DFT results

formula  system  theory  remark  quadrupole coupling C_Q of ¹⁷O [MHz]
InGaZnO4 in the amorphous phase  O atom (bonded to 2 Ga and 1 Zn; 3.86 Å from the defect) at an O vacancy (charge +2; the missing O was bonded to 2 In and 1 Zn; nearest metals In at 2.2 Å, Ga at 2.4 Å, Zn at 2.7 Å, Ga at 3.0 Å and In at 3.0 Å)  LAK on r²SCAN geometries  such values missed their lab check; a learned potential made the glass  -3.56